Within r²SCAN+rVV10, the etch step (*O)SiF3 + *Si-F → *O-*Si + SiF4(g) (SiF4 leaving, with a neighbour's F; once the site has reacted with 2 HF) on amorphous SiO2 with 4.1 F per nm² (at the Si that starts bonded to F at 1.56, F at 1.57, F at 1.57 and O at 1.60 Å, whose 1.60 Å bond breaks, 1.45 nm² cell) (remark: this method missed its lab check on barriers; one patch of a glass that a learned potential made; one site of one small amorphous model; the surface is metastable, as it has a lower form) is found to have an E_act of 3.39 eV and a reverse activation energy relative to the adsorbed products of 1.24 eV.

Within harmonic transition-state theory on optB88-vdW//rev-vdW-DF2, the reaction Ta(NH3)Cp2* → Ta(NH2)Cp2* + H* on N-terminated ε-TaN(10-11) (remark: the same calculation in rev-vdW-DF2 missed its lab check on barriers) is found to have a log10 of the forward rate constant in s⁻¹ at 200 °C of 5.5, a log10 of the forward rate constant in s⁻¹ at 300 °C of 6.7, a log10 of the forward rate constant in s⁻¹ at 400 °C of 7.6 and a log10(k_rev/s⁻¹) at 300 °C, per site at unit coverages of -6.2.